Within r²SCAN with HSE06 band edges, the Bi self-interstitial in kyawthuite (BiSbO4) (at the defect's most favorable μ limit) (remark: further charges may be stable) is found to have a defect formation enthalpy with the Fermi energy at midgap of 2.64 eV.